DFT results

| Compound | Case | Method | Remark | Initial-state Al 2p core-level binding-energy shift relative to the perfect crystal, averaged over 3 atoms 2.9 Å from the defect center [eV] | Initial-state Al 2p BE shift vs. pristine bulk (one atom, 3.0 Å from defect center) [eV] | Initial-state Al 2p core-level binding-energy shift relative to the perfect crystal, averaged over 2 atoms 3.1 Å from the defect center [eV] |
|---|---|---|---|---|---|---|
| sapphire (alumina) | Sn_Al center, net charge -1 e | r2SCAN | such values missed their lab check, which had only other elements | -0.41 | -0.53 | -0.40 |